formula & space group & system & theory & V/N [Å³/atom] \\
\hline
CdB2CGe & Ima2 & pressure: 9 GPa & vdW-DF-cx & 12.4 \\
Ga3Al3As5Sb & P3m1 & (0001) in-plane biaxial strain of +2% & DFT (LDA) & 23.9 \\
Hf2TaNbN4 & Pmm2 & - & DFT (PBEsol) & 10.9 \\
In2Al2P3As & Pm & - & GFN1-xTB (tight binding) & 23.7 \\
Li2BaSrH6 & P4/mmm & - & PET-OMat-S (machine-learned potential) & 12.0 \\
GeC & P63/mmc & at 1 GPa & rev-vdW-DF2 & 15.6 \\
Sb2ScAlO6 & Pmm2 & - & DFT (LDA) & 12.2 \\
vacancy-ordered double perovskite cesium hexaiodotellurate & - & -1% strain applied along the [111] axis & MACE-MPA-0+D3(BJ) (machine-learned potential) & 45.1 \\
Ga6P3As2Sb & Cm & +1% biaxial strain in the (010) plane & BLYP+D3 & 24.2 \\
CoPd & P-6m2 & +1.2% strain applied along the [11-20] axis & DFT (PBEsol) & 12.8 \\
HfTa3Si4 & Pmma & pressure: 6 GPa & DFT (LDA) & 15.1 \\
NbMo2 & P-3m1 & +3.6% biaxial strain in the (0001) plane & DFT (PBEsol) & 16.5 \\